Task: estimate the r²SCAN result for ScRuZn₂ (space group I4/mmm).
Answer: magnetic moment 0.00 μB/atom

Task: estimate the r²SCAN result for P as a dilute alloying solute in CaLaCuSi₃ (space group Fmmm).
Answer: heat of solution of P -1.33 eV, heat of solution of P at saturation 0.90 eV, change of volume by one atom of P -4.5 Å³ and excess of the heat at saturation over that from the element 2.23 eV